Computed values

Task: estimate the r2SCAN+U result for K₆NiSi₂O₈ (P1̄).
Answer: 3p orbital population per K atom (occupied states) 6.0, K 3p-band center vs. VBM (occupied states) -12.69 eV, 3d orbital population per Ni atom (occupied states) 8.5, Ni 3d-band center vs. VBM (occupied states) -1.23 eV, 3p orbital population per Si atom (occupied states) 0.9 and Si 3p-band center vs. VBM (occupied states) -3.87 eV

Task: estimate the DFT-r2SCAN result for TaNbW (Fmm2).
Answer: 5d orbital population per Ta atom (occupied states) 4.0, EF-referenced center of mass of the occupied Ta 5d partial DOS -1.87 eV, 4d orbital population per Nb atom (occupied states) 4.3, EF-referenced center of mass of the occupied Nb 4d partial DOS -1.80 eV, 5d orbital population per W atom (occupied states) 4.9 and EF-referenced center of mass of the occupied W 5d partial DOS -2.22 eV

Task: estimate the r2SCAN+U+rVV10 result for MoICl₃ (Cc).
Answer: 4d orbital population per Mo atom (occupied states) 4.6, EF-referenced center of mass of the occupied Mo 4d partial DOS -3.25 eV, 5p orbital population per I atom (occupied states) 4.9, EF-referenced center of mass of the occupied I 5p partial DOS -2.08 eV, 3p orbital population per Cl atom (occupied states) 5.4 and EF-referenced center of mass of the occupied Cl 3p partial DOS -2.95 eV

Q: What does DFT-r2SCAN give for HfTi₄In₃ (P4/mmm)?
A: The 5p orbital population per In atom (occupied states) is 2.5 and the EF-referenced center of mass of the occupied In 5p partial DOS is -2.88 eV.

Q: What does r2SCAN+rVV10 give for Cs3NbCl7 (P4/mbm)?
A: The 5p orbital population per Cs atom (occupied states) is 6.0, the Cs 5p-band center vs. VBM (occupied states) is -8.13 eV, the 4d orbital population per Nb atom (occupied states) is 3.5, the 3p orbital population per Cl atom (occupied states) is 5.5 and the Cl 3p-band center vs. VBM (occupied states) is -3.54 eV.

Task: estimate the DFT-r2SCAN result for Sc₂ZrRh₃ (Cmmm).
Answer: 3d orbital population per Sc atom (occupied states) 1.7, EF-referenced center of mass of the occupied Sc 3d partial DOS -2.84 eV, 4d orbital population per Zr atom (occupied states) 2.9, EF-referenced center of mass of the occupied Zr 4d partial DOS -3.25 eV, 4d orbital population per Rh atom (occupied states) 8.4 and EF-referenced center of mass of the occupied Rh 4d partial DOS -3.17 eV

Task: estimate the DFT-r2SCAN result for AgZn₂In (Cm).
Answer: 5p orbital population per In atom (occupied states) 3.0 and EF-referenced center of mass of the occupied In 5p partial DOS -3.44 eV

Q: What does DFT-r2SCAN give for Ta₂CoAu (P4mm)?
A: The 5d orbital population per Ta atom (occupied states) is 4.0, the EF-referenced center of mass of the occupied Ta 5d partial DOS is -2.71 eV, the 3d orbital population per Co atom (occupied states) is 7.9, the EF-referenced center of mass of the occupied Co 3d partial DOS is -2.01 eV, the 5d orbital population per Au atom (occupied states) is 9.5 and the EF-referenced center of mass of the occupied Au 5d partial DOS is -5.79 eV.